First-principles data

When Ti7CN6 in R-3m (-2.4% uniaxial strain along [1-100]) is calculated with r²SCAN, the volume is 9.4 Å³ per atom.